{"formula": "B2 MgRh", "xc": "r²SCAN", "calculated bandgap energy [eV]": 0.0}
{"formula": "orthorhombic BaGaLaO4", "sg": "P212121", "case": "(101)-oriented surface", "xc": "r²SCAN", "γ_surf [J/m^2]": 1.0}
{"formula": "cubic HfK2O6Re", "sg": "Fm-3m", "xc": "r2SCAN+rVV10", "elastic shear modulus [GPa]": 121, "E [GPa]": 300}
{"formula": "monoclinic NbO2", "sg": "P21/c", "xc": "r²SCAN", "net magnetization [Bohr magnetons per atom]": 0.0}
{"formula": "orthorhombic GePt2Rb2", "sg": "Immm", "xc": "r²SCAN", "crystal density [g/cm³]": 8.03, "formation energy with respect to competing phases [meV atom⁻¹]": 73, "E_coh [eV atom⁻¹]": 3.64, "density of states at the Fermi energy [per eV per atom]": 0.47}
{"formula": "monoclinic AgAu2CuSi2Te8Zn2", "sg": "P2", "xc": "phonons at Γ and the response to a field (r2SCAN)", "static dielectric constant used in AMSET": 14.7, "effective polar-optical-phonon (POP) energy [meV]": 13}
{"formula": "monoclinic BiO2", "sg": "C2/c", "xc": "r2SCAN+rVV10", "elastic shear modulus [GPa]": 52, "E [GPa]": 132}
{"formula": "hexagonal B8HgTi5", "sg": "P-6m2", "xc": "GGA-PBEsol", "ρ(300 K) with SOC for 8 nm × 8 nm wire [micro-ohm cm]": 19.9}